| Formula | Symmetry | Case | Functional | Polycrystalline longitudinal elastic wave velocity vl [km/s] | Transverse elastic wave velocity in the polycrystal [km/s] | ΘD (elastic) [K] | measured |
|---|---|---|---|---|---|---|---|
| Ga1 N2 Y1 | P-4m2 | (001) in-plane biaxial strain of -2% | GGA-PBEsol | 5.774 | 2.191 | 305.3 | - |
| rock-salt CdO | - | P = 8 GPa | PET-OMAD-S (machine-learned potential) | 5.412 | 2.526 | 366.7 | CdO (cubic, Fm-3m) at ambient pressure: Debye temperature 415 K |